Calculated properties

formula & symmetry & case & functional & result \\
\hline
Ta$_6$B$_4$C$_5$ & P$\bar{3}$m1 & - & r2SCAN & volumetric mass density 12.68 g/cm3; E$_{compound}$ − E$_{competing}$ phases 180 meV per atom; E$_{coh}$ per atom 7.87 eV atom⁻¹; Fermi-level density of states 0.16 per eV per atom \\
BiSc$_4$IrSb$_4$I$_{30}$ & P1 & Mg$_\text{Sc}$ & the study of a defect (r2SCAN+rVV10, along one configuration coordinate) & HR factor of the defect 13.1; acceptor-related photoluminescence bandwidth (room temperature) 0.26 eV \\
KZr$_3$P$_2$S$_2$ & R$\bar{3}$m & - & r2SCAN & V/N 20.6 Å³/atom \\
LaNiGe$_2$ (131) & Cmcm & - & r2SCAN & r2SCAN molecular adsorption energy of CH$_4$ -0.23 eV \\
YNbRu$_2$ & Fm$\bar{3}$m & - & r2SCAN & modulus of rigidity 68 GPa; Young's modulus 180 GPa \\
tetragonal CaTiO$_3$ (211) & I4/mcm & - & r2SCAN+rVV10 & surface energy γ 1.46 J m⁻² \\
CaH$_2$ & Fm$\bar{3}$m & - & a search for surface states (r2SCAN) & computed extension of empty surface states into the gap from the conduction band edge 0.00 eV; computed extension of filled surface states into the gap from the valence band edge 0.00 eV; computed total in-gap energy width of surface states 0.00 eV \\
Hf$_3$Pt$_2$CuInSn$_2$ & Imm2 & - & r2SCAN & E$_{form}$ -0.79 eV atom⁻¹ \\
Mg$_5$InBi$_4$ & P$\bar{3}$m1 & - & r2SCAN+rVV10 & V/N 28.6 Å³/atom \\
Y$_3$NiSb$_3$ & P$\bar{3}$m1 & - & r2SCAN & magnetization M 0.00 μB/atom \\
half-Heusler MgNiSb & - & - & r2SCAN+rVV10 & E$_{form}$ -0.43 eV atom⁻¹ \\
Ca$_8$PtGe$_{15}$O$_{40}$ & Pm & - & r2SCANh & computed SOC-corrected band gap 2.74 eV; volumetric mass density 5.40 g/cm3; E$_{compound}$ − E$_{competing}$ phases 23 meV per atom \\